First-principles data

(100)-oriented t-Hf0.5Zr0.5O2 (P42/nmc) between two nickel (001) electrodes shorted together, 8 cation planes thick, ordered alloy, clamped to the polar phase's lattice, pseudocubic indices, fourfold axis in the plane along the polar phase's long axis, fcc Ni strained to fit the film, abrupt single-domain model, at the narrower of its two interfaces / r2SCAN+rVV10 (remark: not checked against measurements) / areal density of Hf(film)–Ni(electrode) contacts: 11.4 per nm² / shortest Hf(film)–Ni(electrode) distance: 2.75 angstrom / interatomic distance averaged over Hf(film)···Ni(electrode) contacts: 3.10 angstrom